Simulation summary

compound; space group; method; result
AgHg2InSe4; I-42m; r2SCAN+D3(BJ); ΔHf -0.37 eV/atom
Ca2SrSn2O7; I4/mmm; DFT (PBEsol); "min. optical phonon freq. at Γ (imag. as negative) -94.47 cm^-1; average high-frequency dielectric constant 4.096; long-wavelength index of refraction (isotropic average) 2.024; Δn (ne − no) 0.021"
HfMoSe2Te2; P3m1; r2SCAN+rVV10; mean density of states in a window of roughly ±0.2 eV centred on EF 0.300 states/eV per atom
LuSc3N4; P-6m2; SevenNet-0 (machine-learned potential); "C44 104.7 GPa; Poisson's ratio νH in the Hill approximation 0.313"